| Crystal | Symmetry | Method | Electronic density of states at the Fermi level N(E<sub>F</sub>) [per eV per atom] |
|---|---|---|---|
| Rh2GaSi | P4/mmm | r²SCAN | 0.31 |
| Ba<sub>2</sub>Sn<sub>2</sub>As<sub>2</sub>P | C2/m, no. 12 | r2SCAN+rVV10 | 0.17 |
| Y<sub>5</sub>NiS<sub>4</sub> | C2/m, no. 12 | r²SCAN | 0.50 |
| FeRu<sub>4</sub>ZnGa<sub>2</sub> | P4/mmm, no. 123 | r²SCAN | 0.88 |
| Hf<sub>2</sub>FeCo | P4/mmm, no. 123 | r²SCAN | 0.42 |
| CaMg14Bi | Amm2 | r²SCAN | 0.38 |
| Ti<sub>4</sub>Co<sub>3</sub>Zn | Pmmm, no. 47 | r²SCAN | 0.60 |
| Mg<sub>2</sub>PdIn | P4/mmm, no. 123 | r²SCAN | 0.25 |